Simulation summary

We ran HSE06 hybrid DFT on a neutral Cu interstitial in AlPO4 (I-4) (under -1.5% of biaxial strain in the (001) plane, 48-atom cell) (remark: doubtful) and found that its calculated largest eigenvalue gap in the neighborhood of the Fermi level is 2.590 eV. In experiments on undoped AlPO4 (phase not stated), the optical gap is 8.1 eV.
When ordered AlAs0.25P0.75 (P-43m) is calculated with PET-OMAD-S+D3(BJ) (machine-learned potential), the Hill shear modulus is 39.99 GPa, the Young's modulus E in the Hill approximation is 103.4 GPa, the largest normal-mode wavenumber at the simulation cell's Brillouin-zone center is 433.9 cm^-1, the E_mix (ref. AlAs and AlP, both F-43m) is 3.479 meV atom⁻¹, the polycrystalline Poisson's ratio ν (Hill average) is 0.292 and the estimated Vickers hardness (empirical correlation) is 6.039 GPa.
We ran PBE0 on ZnGeN2 (P3m1) and found that its calculated largest eigenvalue gap in the neighborhood of the Fermi level is 1.265 eV and its calculated E_gap (HOMO-LUMO) is 1.265 eV. As measured, ZnGeN2 (Pna21) has a band gap of 3.4 eV (vapor-liquid-solid grown, photoluminescence).
We ran DFT (PBE) on the neutral Li_i defect in HfGeO4 (Cmmm) (24-atom cell) and found that its maximum atomic displacement in the host lattice is 0.175 Å.
We ran DFT (PBEsol) on ScTiN2 (P4/mmm) (remark: doubtful: it includes the strain energy of another functional's geometry) and found that its E_mix (ref. ScN and TiN, both Fm-3m) is 23.58 meV atom⁻¹.
When a neutral O vacancy (6-fold site) in BaPbZr2O6 (Amm2) (30-atom cell) is calculated with DFT (PBEsol), the mean outward NN displacement Δr around the defect is 0.120 Å and the maximum atomic displacement in the host lattice is 0.439 Å.
We ran rVV10 on ordered Sn0.25Ge0.75I2 (R-3m) and found that its calculated smallest valence-to-conduction band gap at the same k-point is 1.675 eV.
When ordered Zr0.5Ti0.5O2 (Pc) is calculated with DFT (PBEsol), the formation enthalpy is -3.34 eV/atom. As measured, ZrTiO4 (Pbcn) has a formation enthalpy of -2024.1 kJ/mol (298 K).